Computed values

Q: What does r²SCAN molecular dynamics give for a recoiling Si atom in Si2N2O (sinoite structure, axes c < b < a, bonded to 3 N and 1 O, 200-atom cell at 0 K, kicked about 3° off [-100], 15° from pointing at a bonded neighbour, on a line that passes 0.2 Å from the Si atom 3.1 Å ahead) (remark: this method missed its lab check in oxides)?
A: The minimum recoil energy to leave any persistent lattice defect is 26.0 eV and the displacement threshold energy Ed for creating a Frenkel pair of any atom is 26.0 eV.

Q: What does r²SCAN molecular dynamics give for a PKA on the Hf sublattice of HfO2 (monoclinic baddeleyite structure, axes a < b < c, β = 99°, bonded to 7 O, 192-atom cell at 0 K, kicked about 3° off [001], 31° from pointing at a bonded neighbour, on a line that passes 1.1 Å from the O atom 1.8 Å ahead) (remark: this method missed its lab check in oxides)?
A: The minimum recoil energy to leave any persistent lattice defect is 37.4 eV and the displacement threshold energy Ed for creating a Frenkel pair of any atom is 37.4 eV.

Task: estimate the r²SCAN molecular dynamics result for a PKA on the C sublattice of SiC [P63mc, no. 186] (4H polytype, on one of the polytype's inequivalent sites, bonded to 4 Si, 192-atom cell at 0 K, kicked about 3° off [0001], 68° from pointing at a bonded neighbour, on a line that passes 0.2 Å from the Si atom 3.1 Å ahead) (remark: not checked against measurements).
Answer: minimum recoil energy to leave any persistent lattice defect 93.0 eV and displacement threshold energy Ed for creating a Frenkel pair of any atom 93.0 eV

Q: What does r²SCAN molecular dynamics give for a recoiling B atom in BN (hexagonal BN structure, bonded to 3 N, 192-atom cell at 0 K, at r2SCAN+rVV10's lattice, kicked about 3° off [11-20], 33° from pointing at a bonded neighbour, on a line that passes 0.1 Å from the B atom 2.5 Å ahead) (remark: not checked against measurements)?
A: The minimum recoil energy to leave any persistent lattice defect is 77.5 eV and the displacement threshold energy Ed for creating a Frenkel pair of any atom is 77.5 eV.

Task: estimate the r²SCAN molecular dynamics result for a PKA on the Te sublattice of Sb2Te3 (tetradymite structure, bonded to 6 Sb, 140-atom cell at 0 K, at r2SCAN+rVV10's lattice, kicked along [0.61 -1 0.39 -0.08], 37° from pointing at a bonded neighbour, on a line that passes 1.6 Å from the Te atom 4.0 Å ahead) (remark: not checked against measurements; an atom ends near the limit at which its site counts as vacant).
Answer: displacement threshold energy Ed for creating a Frenkel pair of any atom 19.7 eV